Relaxed structures from a DFT study of interstitial H in amorphous In-Al-Zn oxide (In:Al:Zn = 3:1:2)

They can include metastable forms and reference structures, such as a clean host or a free molecule. Learned potentials proposed many of the starting structures, and made any amorphous part.

A periodic cell (Al11HIn33O88Zn22, charge +1), relaxed in r2SCAN:
155
Lattice="12.4592 0 0 0 12.4592 0 0 0 12.4592" pbc="T T T"
In 5.884 10.607 0.039
O 7.657 12.091 0.044
Zn 12.181 9.825 0.102
Zn 8.92 10.419 0.179
Zn 10.585 7.169 0.335
O 4.817 12.438 0.312
In 4.547 3.655 0.442
O 1.748 10.729 0.397
O 11.155 5.333 0.492
Zn 11.917 12.396 0.605
Al 0.418 4.954 0.749
Zn 8.772 0.93 0.957
O 5.894 2.098 1.012
O 0.34 3.209 1.117
O 8.34 4.118 1.425
O 11.48 8.488 1.356
O 8.863 6.98 1.63
O 10.521 0.835 1.738
O 2.828 8.826 1.7
O 1.878 0.7 1.814
Zn 2.121 2.593 1.831
O 5.334 5.686 1.818
O 1.311 6.032 1.796
In 3.434 6.852 1.784
Al 5.699 0.518 1.915
O 3.302 4.051 2.005
O 12.117 11.069 2.03
O 9.044 10.213 2.157
O 5.928 11.148 2.213
Zn 7.167 2.912 2.29
In 9.918 5.089 2.435
Zn 0.265 7.483 2.441
In 1.539 10.325 2.554
O 7.545 0.996 2.698
In 7.073 6.502 2.716
In 11.888 2.023 2.876
In 9.942 8.443 2.938
O 6.09 8.264 3.072
O 4.521 0.786 3.224
H 1.373 5.324 3.238
In 10.464 11.53 3.249
O 11.065 6.666 3.397
In 7.266 10.008 3.408
In 4.557 4.826 3.645
Zn 2.533 0.69 3.718
O 10.912 3.664 3.672
Zn 4.585 11.246 3.705
O 1.311 2.282 3.819
O 6.15 3.293 3.828
O 0.988 8.652 3.754
O 3.546 6.794 3.895
O 8.463 5.43 4.009
O 2.667 11.182 4.095
O 1.258 5.087 4.204
O 11.495 0.541 4.378
Al 7.902 0.744 4.443
O 10.733 9.784 4.483
O 8.56 11.548 4.503
O 8.438 8.432 4.613
Al 1.87 3.564 4.839
Zn 12 5.729 4.798
O 3.592 3.579 4.947
O 5.898 5.818 4.927
In 5.083 8.009 4.947
O 5.663 10.176 4.946
Zn 2.074 7.473 4.973
In 4.937 1.969 5.076
O 6.381 0.51 5.257
In 7.468 3.997 5.307
Zn 12.244 8.922 5.269
O 8.703 2.123 5.372
Zn 10.544 3.239 5.557
In 9.094 6.695 5.714
O 3.283 0.807 5.761
O 0.379 7.18 6.012
O 3.169 8.801 5.999
O 10.704 5.213 6.143
In 9.245 10.011 6.08
In 11.929 0.023 6.327
O 0.464 10.463 6.254
In 2.594 10.933 6.252
O 1.41 3.437 6.504
In 6.053 11.469 6.624
O 5.951 3.227 6.666
O 7.887 5.415 6.826
In 5.375 5.321 7.026
O 5.472 7.481 6.973
O 9.995 8.168 6.997
O 10.07 11.787 6.95
O 11.127 2.098 7.084
O 3.267 5.849 7.176
In 2.43 1.757 7.396
O 7.442 10.07 7.443
O 1.264 0.053 7.482
In 9.176 1.221 7.499
O 4.222 11.242 7.557
Al 2.192 4.564 7.717
In 11.877 6.318 7.681
O 7.224 0.443 7.909
In 3.475 7.88 7.891
Zn 0.222 9.883 8.043
Zn 6.628 8.378 8.231
Zn 6.511 2.431 8.391
O 3.351 3.355 8.351
Zn 12.072 3.155 8.501
O 0.643 4.873 8.501
O 8.514 2.937 8.72
O 2.113 9.467 8.81
In 8.334 5.149 8.857
O 12.155 8.145 8.905
O 6.166 4.947 8.986
O 10.362 5.901 9.098
O 7.927 7.376 9.238
In 9.932 8.129 9.169
O 4.899 8.749 9.235
In 7.776 11.341 9.221
O 1.123 2.11 9.311
O 12.033 11.093 9.41
O 2.303 6.919 9.638
O 9.375 10.113 9.624
In 4.117 10.712 9.602
In 1.011 0.042 9.672
O 9.574 0.316 9.694
Al 1.214 8.293 9.838
O 5.479 2.006 9.945
Zn 3.71 2.745 10.135
Al 10.5 11.33 10.19
Zn 9.578 2.176 10.311
O 2.933 12.238 10.319
O 11.251 3.223 10.421
O 6.051 11.423 10.367
Al 5.62 5.167 10.612
O 3.912 4.795 10.917
Zn 10.647 5.03 10.879
Zn 4.709 8.002 11.032
O 8.654 5.121 11.113
Al 2.544 5.913 11.059
O 5.993 6.7 11.347
O 9.894 7.905 11.26
In 0.746 2.767 11.35
In 7.903 7.401 11.439
In 6.361 1.019 11.473
O 1.028 8.7 11.509
O 1.183 4.932 11.616
O 0.5 0.694 11.672
O 4.07 9.724 11.674
O 6.271 4.063 11.795
O 8.37 2.207 11.853
O 2.938 2.377 11.928
O 10.693 11.049 11.943
Al 7.96 3.901 12.182
O 3.172 7.181 12.153
O 7.4 9.245 12.267
In 2.695 0.153 12.418
Al 2.536 9.139 12.442

A periodic cell (Al11HIn33O88Zn22, charge +1), relaxed in HSE06:
155
Lattice="12.4592 0 0 0 12.4592 0 0 0 12.4592" pbc="T T T"
In 5.894 10.599 0.036
Zn 12.19 9.813 0.111
O 7.655 12.096 0.066
Zn 8.917 10.438 0.214
O 4.832 12.421 0.304
In 4.519 3.58 0.394
Zn 10.521 7.181 0.374
O 1.769 10.728 0.421
O 11.143 5.347 0.495
Zn 11.922 12.392 0.608
Al 0.398 4.955 0.738
Zn 8.772 0.953 0.971
O 5.898 2.079 1.002
O 0.324 3.212 1.109
O 8.351 4.109 1.421
O 11.464 8.493 1.362
O 10.533 0.833 1.747
O 8.872 6.99 1.686
O 2.815 8.797 1.697
O 1.937 0.728 1.794
Zn 2.099 2.63 1.834
O 1.302 6.02 1.788
In 3.424 6.829 1.781
Al 5.723 0.5 1.908
O 5.348 5.743 1.866
O 3.335 4.065 1.962
O 12.14 11.076 2.046
O 9.055 10.212 2.188
O 5.947 11.134 2.21
Zn 7.146 2.923 2.283
Zn 0.256 7.477 2.425
In 9.902 5.095 2.454
In 1.55 10.307 2.556
O 7.55 1.008 2.704
In 7.081 6.53 2.725
In 11.86 2.031 2.895
In 9.952 8.449 2.972
O 6.129 8.279 3.138
O 4.552 0.773 3.222
H 1.356 5.325 3.222
In 10.483 11.529 3.259
O 11.064 6.667 3.396
In 7.279 10.027 3.437
In 4.569 4.833 3.638
Zn 2.553 0.689 3.69
O 10.88 3.659 3.671
O 0.981 8.646 3.745
Zn 4.602 11.249 3.705
O 1.296 2.286 3.792
O 6.15 3.299 3.831
O 3.554 6.799 3.892
O 8.441 5.446 4.021
O 2.675 11.174 4.084
O 1.246 5.083 4.184
O 11.5 0.535 4.387
Al 7.897 0.756 4.449
O 10.743 9.799 4.498
O 8.564 11.563 4.507
O 8.47 8.444 4.642
Al 1.867 3.565 4.807
Zn 12.011 5.763 4.805
O 3.586 3.559 4.887
O 5.87 5.791 4.973
Zn 2.08 7.486 4.962
In 5.08 8.006 4.959
O 5.666 10.189 4.96
In 4.94 1.97 5.064
O 6.383 0.521 5.273
In 7.438 4.016 5.313
Zn 12.267 8.945 5.275
O 8.685 2.138 5.381
Zn 10.527 3.265 5.571
O 3.282 0.811 5.742
In 9.094 6.698 5.732
O 0.385 7.19 6.023
O 3.175 8.803 6.002
O 10.709 5.237 6.137
In 9.255 10.015 6.088
In 2.607 10.933 6.236
In 11.922 0.023 6.333
O 0.488 10.475 6.274
O 1.417 3.445 6.471
In 6.055 11.477 6.628
O 5.935 3.231 6.668
O 7.905 5.408 6.828
O 10.069 11.795 6.948
In 5.361 5.319 7.044
O 5.456 7.48 6.974
O 9.992 8.179 7.004
O 11.114 2.101 7.085
O 3.27 5.843 7.201
In 2.404 1.764 7.348
O 7.445 10.088 7.442
O 1.247 0.082 7.479
In 9.171 1.227 7.48
O 4.22 11.248 7.551
Al 2.186 4.556 7.704
In 11.88 6.321 7.682
O 7.238 0.435 7.907
In 3.466 7.879 7.888
Zn 0.247 9.889 8.07
Zn 6.617 8.393 8.212
O 3.33 3.328 8.321
Zn 6.517 2.421 8.389
Zn 12.058 3.152 8.522
O 0.636 4.867 8.469
O 8.517 2.926 8.707
O 2.116 9.437 8.808
In 8.333 5.138 8.852
O 12.159 8.136 8.916
O 6.17 4.944 8.989
O 10.352 5.894 9.074
O 7.926 7.388 9.205
In 9.936 8.119 9.161
O 4.882 8.757 9.225
In 7.803 11.343 9.212
O 1.116 2.116 9.326
O 12.039 11.12 9.41
O 2.305 6.905 9.649
O 9.387 10.101 9.63
In 4.138 10.716 9.599
In 1.016 0.061 9.675
O 9.564 0.298 9.71
Al 1.222 8.276 9.845
O 5.5 2.007 9.965
Zn 3.715 2.733 10.099
Al 10.506 11.322 10.196
Zn 9.563 2.171 10.308
O 2.921 12.196 10.326
O 11.239 3.224 10.432
O 6.077 11.413 10.357
Al 5.623 5.16 10.617
O 3.912 4.781 10.899
Zn 10.623 5.041 10.88
Zn 4.668 7.983 11.011
O 8.629 5.091 11.084
Al 2.545 5.892 11.063
O 9.874 7.814 11.233
O 5.988 6.708 11.316
In 0.731 2.761 11.356
In 7.871 7.437 11.368
In 6.37 1 11.477
O 1.046 8.713 11.507
O 1.181 4.916 11.615
O 0.509 0.694 11.675
O 4.086 9.714 11.685
O 6.254 4.08 11.829
O 8.356 2.206 11.854
O 2.942 2.358 11.892
O 10.702 11.036 11.945
Al 7.948 3.9 12.184
O 3.173 7.156 12.155
O 7.411 9.25 12.264
In 2.708 0.146 12.415
Al 2.546 9.144 12.447

A periodic cell (Al11HIn33O88Zn22, charge +1), relaxed in r2SCAN:
155
Lattice="12.4592 0 0 0 12.4592 0 0 0 12.4592" pbc="T T T"
Al 2.497 9.532 0.044
In 5.811 10.675 0.001
O 7.628 12.124 0.029
In 2.653 0.336 0.084
Zn 11.784 9.667 0.108
Zn 8.798 10.431 0.096
O 4.806 0.087 0.273
O 3.499 5.79 0.346
Zn 10.326 6.988 0.295
O 10.96 5.172 0.433
Zn 11.689 12.391 0.456
In 4.633 3.987 0.665
Al 0.185 4.795 0.745
Zn 8.694 1.024 0.964
O 5.886 2.21 1.002
O 2.421 10.945 1.017
O 0.262 3.069 1.069
O 2.517 8.262 1.215
O 11.513 8.168 1.29
O 8.404 3.972 1.374
O 8.893 6.843 1.742
In 4.226 7.201 1.713
O 10.447 0.763 1.751
O 11.964 10.901 1.763
Al 5.668 0.617 1.89
Zn 2.052 2.699 1.882
O 1.507 0.787 2.005
O 5.659 5.551 1.985
O 0.789 5.773 2.026
Zn 0.819 7.697 2.013
O 9.044 10.104 2.055
O 5.885 11.204 2.166
Zn 7.093 3.031 2.349
O 3.512 3.702 2.34
In 9.909 4.957 2.509
O 7.473 1.034 2.666
In 1.295 10.695 2.743
O 5.885 8.258 2.759
In 12.033 1.848 2.858
H 1.162 5.468 2.934
In 10.015 8.348 2.874
In 7.193 6.566 3.06
O 4.439 0.844 3.163
In 7.221 9.958 3.243
In 10.371 11.47 3.161
O 10.963 3.489 3.635
O 0.98 8.758 3.633
In 4.522 4.915 3.732
O 3.604 6.933 3.732
Zn 4.554 11.352 3.674
Zn 2.51 0.866 3.821
O 6.159 3.346 3.942
O 10.736 6.631 3.862
O 1.322 2.483 3.97
O 8.483 5.179 4.07
O 11.779 0.207 4.239
O 2.641 11.29 4.168
Al 7.824 0.684 4.382
O 1.425 5.355 4.375
O 8.25 8.252 4.364
O 10.643 9.724 4.429
O 8.495 11.487 4.398
Zn 2.029 7.407 4.814
O 5.649 10.156 4.828
Zn 12.138 5.821 4.861
O 5.912 6.015 4.881
In 5.032 8.086 4.899
Al 1.902 3.788 4.968
In 4.911 2.069 5.086
O 6.278 0.482 5.158
O 3.639 3.792 5.225
Zn 12.204 8.885 5.181
O 8.704 1.957 5.346
In 7.607 3.825 5.412
Zn 10.834 3.252 5.544
In 9.309 6.595 5.604
O 3.309 0.888 5.738
O 3.116 8.802 5.882
In 9.185 9.982 6.035
O 0.405 7.307 6.141
O 10.912 5.118 6.256
O 0.405 10.38 6.256
In 2.524 10.903 6.251
In 11.925 12.38 6.304
In 5.999 11.471 6.546
O 1.373 3.521 6.625
O 5.998 3.247 6.681
O 7.982 5.425 6.766
O 10.021 11.769 6.84
O 5.452 7.531 6.921
O 11.195 2.015 7.02
In 5.431 5.366 6.972
O 9.941 8.178 6.954
O 7.397 10.084 7.346
In 9.169 1.202 7.402
In 2.367 1.741 7.35
O 3.323 5.896 7.446
O 1.3 12.433 7.44
O 4.183 11.226 7.508
O 7.183 0.436 7.821
In 12.006 6.269 7.781
In 3.49 7.975 7.77
Al 2.304 4.526 7.88
Zn 0.193 9.692 8.011
Zn 6.633 8.402 8.154
O 3.403 3.199 8.315
Zn 6.49 2.417 8.384
Zn 12.14 3.135 8.448
O 8.521 2.918 8.622
O 0.781 4.896 8.706
In 8.345 5.141 8.805
O 2.102 9.338 8.773
O 6.215 4.95 8.912
O 10.375 5.908 9.107
O 12.201 8.073 9.112
O 4.895 8.842 9.133
In 7.731 11.363 9.148
O 7.894 7.38 9.177
In 9.914 8.085 9.17
O 1.095 2.007 9.292
O 11.981 11.069 9.259
O 9.324 10.085 9.483
O 9.527 0.293 9.589
In 4.161 10.775 9.573
In 1.008 12.397 9.66
O 5.457 1.958 9.909
Al 10.45 11.297 10.045
Al 1.245 8.419 10.057
Zn 9.52 2.151 10.228
Zn 3.721 2.741 10.178
O 11.222 3.155 10.336
O 6.042 11.436 10.344
O 3.778 4.76 10.426
Al 5.492 5.158 10.472
O 2.461 7.219 10.497
O 2.847 12.057 10.471
Zn 10.587 4.932 10.846
Zn 4.379 7.927 10.778
O 8.588 5.144 11.064
O 5.767 6.744 11.199
In 0.699 2.699 11.308
Al 2.57 5.66 11.334
In 7.704 7.452 11.314
O 9.737 7.989 11.306
In 6.342 1.115 11.501
O 1.004 9.355 11.529
O 0.495 0.59 11.676
O 6.188 4.145 11.726
O 1.026 4.87 11.661
O 4.062 9.615 11.685
O 8.305 2.232 11.756
O 10.56 11.041 11.81
O 2.823 2.418 11.95
Al 7.89 3.927 12.151
O 7.275 9.247 12.261

A periodic cell (Al11HIn33O88Zn22, charge +1), relaxed in HSE06:
155
Lattice="12.4592 0 0 0 12.4592 0 0 0 12.4592" pbc="T T T"
Al 2.502 9.518 0.037
O 7.609 12.145 0.044
In 2.646 0.323 0.062
Zn 11.799 9.665 0.123
Zn 8.789 10.462 0.129
O 4.805 0.09 0.27
O 3.542 5.847 0.346
Zn 10.293 6.995 0.32
O 10.963 5.186 0.419
Zn 11.707 12.376 0.468
In 4.697 4.066 0.699
Al 0.176 4.786 0.732
Zn 8.702 1.031 0.977
O 5.885 2.218 1.005
O 2.4 10.942 0.988
O 0.252 3.066 1.057
O 11.487 8.177 1.306
O 2.512 8.293 1.257
O 8.414 3.967 1.377
O 10.461 0.75 1.755
Zn 2.076 2.708 1.825
O 8.891 6.838 1.777
In 4.217 7.231 1.754
O 11.991 10.899 1.791
Al 5.672 0.617 1.886
O 1.533 0.807 1.976
O 5.664 5.584 2.018
O 0.785 5.761 2.013
Zn 0.796 7.681 2.009
O 9.044 10.111 2.081
O 5.889 11.203 2.165
O 3.515 3.745 2.308
Zn 7.1 3.022 2.357
In 9.896 4.961 2.523
O 7.473 1.037 2.674
In 1.333 10.633 2.727
In 12.042 1.858 2.849
O 5.879 8.265 2.784
H 1.151 5.46 2.918
In 10 8.351 2.894
In 7.195 6.585 3.09
O 4.451 0.849 3.163
In 10.386 11.472 3.174
In 7.218 9.969 3.255
O 10.957 3.489 3.622
O 0.973 8.739 3.637
In 4.527 4.919 3.742
Zn 4.567 11.369 3.684
Zn 2.51 0.867 3.793
O 3.617 6.934 3.756
O 1.325 2.488 3.942
O 6.156 3.348 3.946
O 10.722 6.637 3.874
O 8.473 5.181 4.081
O 2.637 11.286 4.159
O 11.748 0.243 4.252
Al 7.813 0.686 4.39
O 1.42 5.356 4.361
O 8.242 8.25 4.358
O 10.633 9.729 4.438
O 8.493 11.494 4.405
Zn 2.028 7.404 4.822
O 5.651 10.156 4.836
Al 1.903 3.788 4.939
Zn 12.138 5.831 4.861
O 5.906 6.01 4.902
In 5.032 8.09 4.913
In 4.91 2.071 5.082
O 6.267 0.48 5.166
O 3.635 3.784 5.199
Zn 12.206 8.897 5.188
O 8.674 1.966 5.353
In 7.588 3.834 5.417
Zn 10.838 3.259 5.537
In 9.314 6.589 5.612
O 3.305 0.903 5.728
O 3.118 8.807 5.89
In 9.191 9.996 6.045
O 0.395 7.306 6.147
In 2.523 10.908 6.24
O 10.917 5.123 6.251
O 0.411 10.386 6.266
In 11.923 12.383 6.299
In 6 11.472 6.55
O 1.379 3.521 6.595
O 5.983 3.258 6.683
O 8.002 5.411 6.768
O 10.027 11.777 6.839
O 5.437 7.528 6.922
O 9.918 8.186 6.944
O 11.183 2.011 7.01
In 5.425 5.369 6.985
In 2.35 1.75 7.326
O 7.399 10.098 7.344
In 9.166 1.204 7.385
O 1.296 12.444 7.422
O 3.325 5.889 7.457
O 4.18 11.227 7.496
O 7.195 0.427 7.816
In 12.003 6.266 7.775
In 3.481 7.969 7.766
Al 2.292 4.518 7.859
Zn 0.206 9.694 8.03
Zn 6.624 8.413 8.139
O 3.369 3.19 8.323
Zn 6.498 2.408 8.382
Zn 12.127 3.122 8.454
O 8.526 2.903 8.611
O 0.769 4.887 8.674
In 8.348 5.132 8.802
O 2.091 9.293 8.77
O 6.223 4.951 8.911
O 10.368 5.91 9.081
O 12.192 8.059 9.114
O 4.873 8.844 9.125
In 7.748 11.371 9.147
O 7.891 7.391 9.156
In 9.909 8.075 9.159
O 1.078 1.992 9.283
O 11.986 11.072 9.27
O 9.328 10.076 9.484
O 9.523 0.273 9.603
In 4.181 10.779 9.56
In 1.008 12.4 9.652
O 5.476 1.966 9.928
Al 1.241 8.386 10.057
Al 10.453 11.283 10.056
Zn 9.514 2.141 10.223
Zn 3.729 2.743 10.183
O 11.223 3.148 10.338
O 6.054 11.42 10.328
O 3.811 4.746 10.468
Al 5.519 5.157 10.477
O 2.462 7.196 10.502
O 2.83 12.001 10.461
Zn 10.591 4.933 10.832
Zn 4.37 7.919 10.772
O 8.604 5.098 11.027
O 5.786 6.752 11.172
In 0.69 2.68 11.302
In 7.683 7.51 11.27
O 9.714 7.934 11.284
Al 2.594 5.651 11.355
In 6.342 1.141 11.529
O 1.007 9.311 11.536
O 0.483 0.577 11.659
O 6.215 4.165 11.747
O 1.055 4.854 11.671
O 4.08 9.595 11.709
O 8.312 2.227 11.765
O 10.561 11.023 11.82
O 2.779 2.376 11.919
Al 7.918 3.924 12.151
O 7.275 9.273 12.258
In 5.81 10.691 12.452

A periodic cell (Al11HIn33O88Zn22, charge -1), relaxed in r2SCAN:
155
Lattice="12.4592 0 0 0 12.4592 0 0 0 12.4592" pbc="T T T"
In 5.875 10.628 0.04
O 7.653 12.08 0.002
Zn 12.155 9.832 0.137
Zn 8.928 10.335 0.07
O 4.809 12.452 0.302
In 4.584 3.702 0.448
O 1.75 10.73 0.375
Zn 11.916 12.399 0.599
Al 0.489 4.902 0.85
O 11.245 5.352 0.816
Zn 8.773 0.901 0.928
O 5.898 2.106 0.993
O 0.364 3.135 1.138
O 11.478 8.357 1.255
O 8.417 4.004 1.395
O 8.615 6.95 1.57
O 10.516 0.815 1.736
O 1.387 6.147 1.654
O 2.927 8.9 1.673
O 1.843 0.652 1.845
O 5.283 5.673 1.801
In 3.395 6.892 1.783
Al 5.68 0.539 1.907
Zn 2.137 2.539 1.863
O 3.313 3.973 2.005
O 12.094 10.994 1.973
O 9.014 10.213 2.081
O 5.907 11.173 2.212
Zn 7.163 2.925 2.281
In 9.892 5.125 2.398
Zn 0.187 7.347 2.481
In 1.535 10.269 2.539
O 7.523 0.994 2.678
In 9.881 8.399 2.738
In 6.96 6.516 2.843
In 11.883 2.038 2.881
O 5.977 8.303 3.062
O 4.482 0.802 3.2
In 10.448 11.497 3.211
In 7.231 9.987 3.373
O 10.934 6.718 3.497
In 4.47 4.83 3.632
O 10.906 3.673 3.688
O 0.987 8.583 3.704
Zn 4.538 11.268 3.682
Zn 2.48 0.697 3.771
O 1.303 2.333 3.846
O 6.123 3.301 3.806
O 3.554 6.811 3.878
O 8.436 5.389 3.983
O 2.619 11.175 4.099
O 11.522 0.491 4.336
Al 7.874 0.728 4.418
O 1.294 5.236 4.44
O 10.674 9.745 4.398
O 8.384 8.4 4.508
O 8.521 11.527 4.457
Zn 11.964 5.61 4.745
Al 1.82 3.66 4.872
O 5.878 5.832 4.862
Zn 1.953 7.18 4.937
In 4.965 8.064 4.944
O 5.6 10.202 4.933
In 4.914 1.988 5.046
O 3.564 3.592 4.98
O 6.356 0.517 5.239
Zn 12.211 8.919 5.17
O 8.677 2.102 5.349
In 7.453 3.992 5.29
Zn 10.512 3.23 5.55
In 9.104 6.697 5.65
O 3.32 0.782 5.761
O 3.071 8.725 5.983
In 9.207 9.987 6.022
O 10.645 5.188 6.112
O 0.277 7.268 6.05
O 0.397 10.447 6.229
In 2.539 10.84 6.245
In 11.911 0.002 6.311
O 1.41 3.344 6.547
In 5.996 11.477 6.606
O 5.932 3.241 6.652
O 7.822 5.451 6.784
O 5.427 7.49 6.949
O 10.024 11.782 6.884
In 5.372 5.343 6.991
O 9.869 8.193 6.997
O 11.106 2.064 7.053
O 3.248 5.813 7.19
In 2.462 1.716 7.397
O 7.378 10.066 7.419
O 1.27 0.022 7.451
In 9.149 1.208 7.48
O 4.173 11.188 7.547
In 11.816 6.338 7.633
Al 2.159 4.531 7.723
O 7.186 0.446 7.885
In 3.41 7.843 7.892
Zn 0.149 9.814 8.007
Zn 6.601 8.34 8.246
Zn 6.503 2.452 8.377
Zn 12.088 3.118 8.442
O 3.329 3.341 8.386
O 0.583 4.87 8.446
O 8.49 2.958 8.673
In 8.266 5.205 8.838
O 2.046 9.398 8.794
O 10.24 5.944 8.928
O 12.061 8.149 8.93
O 6.123 4.962 8.985
In 9.815 8.127 9.225
O 4.85 8.698 9.235
In 7.731 11.333 9.183
O 1.108 2.076 9.298
O 7.853 7.362 9.313
O 11.996 11.113 9.334
O 9.572 0.35 9.633
O 9.344 10.155 9.592
In 4.1 10.675 9.596
In 1.003 0.012 9.651
O 2.219 6.85 9.653
Al 1.139 8.233 9.844
O 5.484 2.007 9.93
Al 10.482 11.36 10.146
Zn 3.722 2.754 10.158
Zn 9.588 2.218 10.253
O 6.022 11.426 10.34
O 2.916 12.204 10.308
O 11.263 3.239 10.367
Al 5.662 5.194 10.638
Zn 10.794 5.118 10.665
O 3.957 4.816 10.963
H 11.913 6.325 10.968
O 8.779 5.097 11.113
Al 2.552 5.906 11.102
Zn 4.813 8.016 11.068
In 0.753 2.758 11.342
O 6.065 6.693 11.417
O 9.834 8.075 11.361
In 6.369 1.03 11.461
O 1.014 8.715 11.506
O 4.082 9.74 11.643
O 0.499 0.684 11.659
O 1.296 4.815 11.712
O 8.386 2.169 11.798
O 6.343 4.062 11.779
In 7.998 7.285 11.816
O 2.964 2.341 11.922
O 10.69 11.078 11.898
O 3.204 7.231 12.116
Al 8.042 3.874 12.15
Zn 11.2 7.098 12.273
O 7.338 9.237 12.268
In 2.683 0.153 12.42
Al 2.553 9.144 12.413

A periodic cell (Al11HIn33O88Zn22, charge -1), relaxed in HSE06:
155
Lattice="12.4592 0 0 0 12.4592 0 0 0 12.4592" pbc="T T T"
In 5.881 10.623 0.042
O 7.652 12.093 0.024
Zn 12.164 9.825 0.142
Zn 8.921 10.375 0.108
O 4.821 12.436 0.297
In 4.552 3.627 0.397
O 1.773 10.727 0.396
Zn 11.924 12.398 0.599
Al 0.476 4.899 0.838
O 11.235 5.347 0.837
Zn 8.773 0.929 0.947
O 5.903 2.086 0.98
O 0.353 3.135 1.133
O 11.463 8.363 1.256
O 8.413 4.005 1.398
O 1.386 6.136 1.636
O 8.604 6.963 1.579
O 10.53 0.813 1.744
O 2.924 8.876 1.668
O 1.897 0.676 1.829
O 5.289 5.723 1.837
In 3.388 6.875 1.778
Al 5.701 0.522 1.902
Zn 2.117 2.573 1.875
O 3.348 3.978 1.971
O 12.119 10.999 1.982
O 9.028 10.214 2.112
O 5.926 11.163 2.213
Zn 7.141 2.931 2.274
In 9.88 5.123 2.411
Zn 0.18 7.339 2.46
In 1.55 10.249 2.539
O 7.528 1.003 2.686
In 6.962 6.533 2.85
In 9.882 8.399 2.753
In 11.861 2.048 2.897
O 6.012 8.315 3.124
O 4.51 0.795 3.198
In 10.472 11.492 3.217
In 7.243 10.003 3.401
O 10.931 6.717 3.475
In 4.484 4.836 3.621
Zn 2.495 0.695 3.748
O 10.873 3.662 3.687
O 0.983 8.573 3.692
Zn 4.554 11.28 3.689
O 1.289 2.342 3.824
O 6.123 3.304 3.81
O 3.564 6.813 3.875
O 8.421 5.411 3.99
O 2.624 11.166 4.092
O 11.53 0.485 4.341
Al 7.867 0.738 4.428
O 1.28 5.243 4.425
O 10.684 9.757 4.41
O 8.413 8.415 4.527
O 8.522 11.54 4.464
Al 1.816 3.672 4.842
Zn 11.96 5.657 4.761
O 3.555 3.582 4.928
O 5.864 5.806 4.892
Zn 1.952 7.178 4.921
O 5.598 10.212 4.947
In 4.915 1.993 5.037
In 4.958 8.065 4.954
Zn 12.233 8.935 5.171
O 6.352 0.525 5.253
In 7.425 4.014 5.291
O 8.657 2.117 5.36
Zn 10.492 3.253 5.561
O 3.317 0.795 5.739
In 9.088 6.704 5.671
O 3.075 8.724 5.987
In 9.219 9.991 6.025
O 10.636 5.212 6.11
O 0.265 7.265 6.051
O 0.419 10.452 6.247
In 2.548 10.829 6.231
In 11.905 12.457 6.311
O 1.409 3.357 6.515
In 5.998 11.481 6.609
O 5.917 3.25 6.652
O 7.827 5.444 6.789
O 5.411 7.486 6.947
O 10.026 11.787 6.88
In 5.362 5.343 7.004
O 9.857 8.201 7.002
O 11.094 2.064 7.051
O 3.25 5.808 7.209
In 2.432 1.726 7.346
O 1.253 0.046 7.445
O 7.377 10.08 7.417
In 9.149 1.211 7.47
O 4.169 11.194 7.541
In 11.811 6.345 7.639
Al 2.149 4.527 7.708
O 7.202 0.438 7.881
In 3.401 7.84 7.891
Zn 0.167 9.82 8.034
Zn 6.592 8.345 8.233
Zn 6.516 2.449 8.372
O 3.305 3.316 8.355
O 0.571 4.865 8.415
Zn 12.078 3.111 8.457
O 8.494 2.955 8.665
In 8.256 5.215 8.841
O 2.042 9.364 8.788
O 10.232 5.942 8.918
O 12.058 8.141 8.937
O 6.122 4.963 8.992
In 9.801 8.119 9.223
O 4.833 8.704 9.225
In 7.753 11.333 9.17
O 1.104 2.078 9.307
O 7.85 7.362 9.282
O 12.005 11.139 9.339
O 9.564 0.338 9.639
O 9.356 10.15 9.589
In 4.126 10.68 9.595
In 1.014 0.027 9.65
O 2.212 6.832 9.661
Al 1.138 8.213 9.85
O 5.509 2.003 9.944
Zn 3.736 2.743 10.117
Al 10.487 11.356 10.148
Zn 9.569 2.214 10.251
O 6.05 11.416 10.333
O 2.907 12.164 10.314
O 11.258 3.224 10.373
Al 5.667 5.196 10.649
Zn 10.777 5.106 10.652
O 3.959 4.81 10.952
H 11.922 6.299 10.987
O 8.76 5.081 11.103
Al 2.551 5.893 11.106
Zn 4.791 8.001 11.052
In 0.749 2.749 11.343
O 9.816 8.028 11.341
O 6.077 6.704 11.399
In 6.377 1.012 11.466
O 1.029 8.726 11.502
O 4.099 9.733 11.649
O 0.518 0.685 11.662
O 1.298 4.794 11.709
O 8.377 2.175 11.806
O 6.326 4.073 11.807
In 7.986 7.302 11.839
O 2.982 2.324 11.886
O 10.696 11.074 11.898
O 3.207 7.217 12.112
Al 8.028 3.876 12.157
Zn 11.175 7.086 12.29
O 7.35 9.251 12.288
In 2.695 0.145 12.419
Al 2.563 9.145 12.413
